Al4 Ga2 N5 P1 (space group #156) by HSE => formation energy from the elements -0.91 eV/atom
MgAuPtAl (space group F-43m) by HSE (remark: doubtful: it includes the strain energy of another functional's geometry) => formation energy from the elements -0.77 eV/atom
cobalt metaphosphate (space group #162) by RPA@r2SCAN (remark: not the ground state) => formation energy from the elements -1.94 eV/atom
Bi1 Os1 Pd1 (space group #216) by PBEsol+SOC => formation energy from the elements 0.90 eV/atom
K4 Li4 Se1 Te3 (space group #6) by PET-OMAD-S (machine-learned potential) => formation energy from the elements -1.07 eV/atom
WTiSe3Te (space group P3m1) by rVV10 => formation energy from the elements -0.56 eV/atom
Bi1 Hf2 Na1 O6 (space group #44) by GGA-PBEsol => formation energy from the elements -2.68 eV/atom
Al1 Ga4 Sb5 (space group #160) by r²SCAN => formation energy from the elements -0.24 eV/atom